First-principles data

a-InGaZnO4 cooled at a rate of 270 × 10¹² K/s, Ga atom (bonded to 4 O; 3.28 Å from the defect) at interstitial H (charge -1; as a hydroxyl; nearest metals Ga at 2.4 Å, In at 2.6 Å, In at 2.6 Å, Zn at 3.0 Å and Ga at 3.2 Å) by DFT-r2SCAN (remark: such values missed their lab check; a learned potential made the glass; it may ionize in a larger cell; metals trap two of the electrons, and in HSE06 such forms are almost never as stable as charge +1; includes a lasting rearrangement of the glass) -> C_Q(⁷¹Ga) 28.3 MHz, asymmetry parameter of the nuclear quadrupole interaction 0.56